| formula | symmetry | case | theory | remark | average electron effective mass [mₑ] | measured |
|---|---|---|---|---|---|---|
| Al₂BiSe₄ | P4/nnc | - | r²SCAN | - | 0.57 | - |
| W3MoS7Te | - | sheet | PW91 | - | 0.38 | - |
| AlYN$_2$ | #166 | - | RPBE | - | 0.34 | - |
| Zr2S3Se | - | sheet, +1.6% biaxial strain in its plane | r²SCAN | doubtful | 2.53 | - |
| SnTi$_2$Pb$_3$O$_9$ | #6 | - | LAK | - | 1.54 | - |
| Al$_5$GaInAs$_7$ | #8 | uniaxial strain ε = -1% along [010] | vdW-DF-C09 | - | 0.08 | - |
| Ga$_2$InN$_3$ | #8 | - | PBEsol | - | 0.09 | - |
| ordered Zr$_{0.5}$Hf$_{0.5}$O$_2$ | #4 | - | TPSS | - | 1.40 | - |
| TiO2(B) | C2/m | - | PBEsol | - | 2.02 | TiO2 (anatase, I41/amd): electron mass 1 m_e (single crystal) |
| Na2CoSnO4 | C2/m | -1% biaxial strain in the (001) plane | r2SCAN+rVV10 | - | 0.59 | - |
| Si$_2$N$_2$O | #36 | uniaxial strain ε = -1% along [100] | SCAN | - | 0.45 | - |
| Ba2BiTaO6 | R-3 | +0.8% biaxial strain in the (0001) plane | PBEsol | - | 0.49 | - |
| HgCd$_2$S$_3$ | #156 | ε$_{biax}$ = +2% in the (0001) plane, all other strains zero | r²SCAN | - | 0.06 | - |
| beta-HfNCl | - | - | PBE+D3(BJ) | - | 0.96 | - |
| ordered W$_{0.25}$Mo$_{0.75}$Te$_2$ | #44 | ε$_{biax}$ = +2% in the (010) plane, all other strains zero | r2SCAN+rVV10 | - | 0.78 | - |
| In2Al3BN6 | Cm | - | PBEsol | - | 0.25 | - |
| Ti$_2$Zr$_3$Pb$_5$O$_{15}$ | #160 | ε$_{biax}$ = +2.4% in the (0001) plane | PBE | - | 1.04 | - |
| ordered W$_{0.5}$Mo$_{0.5}$S$_2$ | #51 | at 2 GPa | r2SCAN+rVV10 | - | 0.59 | - |
| ordered Mg$_{0.4}$Zn$_{0.6}$O | #160 | uniaxial strain ε = -3% along [0001] | mBJ | - | 0.38 | - |
| ordered W$_{0.75}$Mo$_{0.25}$S$_2$ | #44 | ε$_{biax}$ = -2% in the (010) plane | GFN1-xTB (tight binding) | doubtful | 1.09 | - |
| ordered Sc$_{0.6}$Al$_{0.4}$N | #12 | ε$_{biax}$ = +3% in the (100) plane | r²SCAN | - | 0.39 | - |
| TiSiO$_4$ | #164 | lattice fixed to that of HfSiO$_4$ | r²SCAN | - | 1.41 | - |
| ordered Ga$_{0.5}$Al$_{0.5}$P | #160 | ε$_{biax}$ = +3% in the (11$\bar{2}$0) plane, all other strains zero | PBE | - | 0.12 | - |
| MoW$_3$Se$_6$Te$_2$ | #156 | ε$_{biax}$ = -0.75% in the (0001) plane | rev-vdW-DF2 | - | 0.51 | - |